Calculated properties

Li2PdO2 (Immm), (010) surface, 5.7 Å film by GGA-PBEsol (remark: doubtful: it includes the strain energy of another functional's geometry) => surface energy 0.7 J/m²
PdHfO3 (R-3), (11-20) surface, 11.0 Å film by r²SCAN (remark: doubtful: it includes the strain energy of another functional's geometry) => surface energy -0.3 J/m²
CSi2N4 (P21/m, #11), (010) surface plane, 4.1 Å thin film by r²SCAN => surface energy 2.2 J/m²
orthorhombic LaScO3 (Pnma), (001) surface, 8.5 Å film by GGA-PBEsol => surface energy 1.2 J/m²